Simulation summary

[revTPSS] Cd5SeTe4 (R3m): CBM effective mass = 0.07 m0
[WC] Na₅LiS₆ (Amm2), +0.8% biaxial strain in the (010) plane: average volume per atom = 21.7 Å³/atom
[GLLB-SC] PbSnI₆, two-dimensional crystal: harmonic mean of the directional hole effective masses = 1.368 m0
[GGA-PBE] PtSeTe (P3m1), +1.2% uniaxial strain along [11-20]: average volume per atom = 24.2 Å³/atom
[r²SCAN] Mn₂Ir₂O₇ (Fd-3m): net magnetic moment μ = 0.55 μB per atom
[r²SCAN] CrTaC₂ (R-3m), no spin: E − E(FM start) = 688.2 meV per Cr atom
[GGA-PBE] ordered Sc₀.₅Ga₀.₂₅Al₀.₂₅N (Cm): cell parameter a = 10.22 Å, unit-cell parameter b = 3.084 Å, unit-cell parameter c = 5.360 Å, calculated density = 4.830 g/cm^3, ⟨dNN⟩ = 2.122 Å, lattice parameter β (conventional cell) = 99.18 °
[r²SCAN] W₆FeNi (Pm-3) (remark: doubtful: it includes the strain energy of another functional's geometry): ΔHf = 0.18 eV atom⁻¹